First-principles data

| Compound | System | Method | Remark | Result |
|---|---|---|---|---|
| a-HfO₂ (6.7 OH/nm²) | reaction O-H* + HfCp(NMe2)3 → O-Hf(C5H5)(NMe2)2* + HNMe2 (HfCp(NMe2)3 = (cyclopentadienyl)tris(dimethylamido)hafnium) at a full inhibitor layer of butyl(dimethylamino)dimethylsilane (bound by SiMe2(nBu)(NMe2) + H* → SiC6H15* + C2H7N; 2.5 per nm²), in-plane cell area 1.19 nm² | rev-vdW-DF2//r²SCAN+rVV10 | not checked against measurements; from a constrained structure, not a true saddle; one patch of a glass that a learned potential made | ΔETS (vs. separated reactants) 5.84 eV; transition-state energy relative to the adsorbed state 6.54 eV; shift of the transition-state energy by the inhibitor, inhibited less uninhibited surface, each at its best site 7.25 eV |
| a-Al₂O₃ (7.2 OH/nm²) | reaction Mo(CO)6 → Mo(CO)5* + CO at a full inhibitor layer of benzotriazole (bound by benzotriazole + OH* → C6H4N3* + H2O; 3.6 per nm²), less one molecule per cell,, in-plane cell area 1.11 nm² | optB88-vdW//r²SCAN+rVV10 | not checked against measurements; one patch of a glass that a learned potential made; the slab has a lower form | ΔETS (vs. separated reactants) 0.46 eV; transition-state energy relative to the adsorbed state 1.48 eV; ΔEr for forming the adsorbed products from the non-interacting reactants 0.48 eV; net reaction energy with reactants and products at infinite separation 0.52 eV |
| amorphous SiO2 with 4.1 OH per nm² | reaction O-H* + MoO2Cl2 → O-MoO2Cl* + HCl at a full inhibitor layer of tris(dimethylamino)(methyl)silane (bound by SiMe(NMe2)3 + H* → SiC5H15N2* + C2H7N; 1.4 per nm²), less one molecule per cell,, 1.45 nm² cell | HSE06-D3(BJ)//r²SCAN+rVV10 | not checked against measurements; one patch of a glass that a learned potential made; the slab has a lower form | ΔETS (vs. separated reactants) -0.20 eV; transition-state energy relative to the adsorbed state 0.76 eV; ΔEr for forming the adsorbed products from the non-interacting reactants -0.76 eV; net reaction energy with reactants and products at infinite separation -0.21 eV |
| clean ruthenium (0001) surface | reaction Hf(NMe2)4 → C8H23HfN4* + H* (by C-H scission; Hf(NMe2)4 = tetrakis(dimethylamido)hafnium) at a full inhibitor layer of ethanethiol (bound by EtSH → C2H5S* + ½ H2; 6.3 per nm²), less one molecule per cell,, in-plane cell area 1.57 nm² | optB88-vdW//r²SCAN+rVV10 | not checked against measurements | ΔETS (vs. separated reactants) 1.05 eV; transition-state energy relative to the adsorbed state 1.88 eV; shift of the transition-state energy by the inhibitor, inhibited less uninhibited surface, each at its best site 3.78 eV |
| amorphous Si₃N₄ with 4.3×10¹⁴ cm⁻² NH₂ and 4.3×10¹⁴ cm⁻² NH | reaction [C2H2N3]* + MoCl5 → Cl* + [C2H2N3]MoCl4 at a full inhibitor layer of 1,2,4-triazole (bound by triazole + NH2* → C2H2N3* + NH3; 3.4 per nm²), less one molecule per cell,, in-plane cell area 1.16 nm² | rev-vdW-DF2//r²SCAN+rVV10 | not checked against measurements; its edge-sharing tetrahedra may be unusually reactive; one patch of a glass that a learned potential made; the slab has a lower form | ΔETS (vs. separated reactants) 0.43 eV; transition-state energy relative to the adsorbed state 1.90 eV; ΔEr for forming the adsorbed products from the non-interacting reactants -0.43 eV; net reaction energy with reactants and products at infinite separation 0.22 eV |
| clean tungsten (110) surface | reaction MoCl5 → MoCl4* + Cl* at a full inhibitor layer of diethyl disulfide (bound by Et2S2 → 2 C2H5S*; 2.7 per nm²), less one molecule per cell,, in-plane cell area 1.48 nm² | rev-vdW-DF2//r²SCAN+rVV10 | not checked against measurements; from a constrained structure, not a true saddle; the inhibitors move aside, over an unknown barrier | ΔETS (vs. separated reactants) -5.74 eV; transition-state energy relative to the adsorbed state 0.46 eV; shift of the transition-state energy by the inhibitor, inhibited less uninhibited surface, each at its best site 0.40 eV |
| clean molybdenum (110) surface | reaction MoO2Cl2 → MoO2Cl* + Cl* at a full inhibitor layer of 3-hexyne (bound by hexyne → C6H9* + ½ H2; 3.3 per nm²), less one molecule per cell,, in-plane cell area 1.54 nm² | rev-vdW-DF2//r²SCAN+rVV10 | not checked against measurements; an unconfirmed saddle | ΔETS (vs. separated reactants) -3.62 eV; transition-state energy relative to the adsorbed state 0.47 eV |
| clean copper (111) surface | reaction Ru(EtCp)2 → C14H17Ru* + H* (by C-H scission; Ru(EtCp)2 = bis(ethylcyclopentadienyl)ruthenium) at a full inhibitor layer of trichloro(propyl)silane (bound by Si(nPr)Cl3 → SiC3H7Cl2* + Cl*; 2.0 per nm²), less one molecule per cell,, in-plane cell area 1.48 nm² | r²SCAN+rVV10 | not checked against measurements; an unconfirmed saddle; the inhibitors move aside, over an unknown barrier | ΔETS (vs. separated reactants) 0.04 eV; transition-state energy relative to the adsorbed state 1.32 eV; shift of the transition-state energy by the inhibitor, inhibited less uninhibited surface, each at its best site 0.08 eV |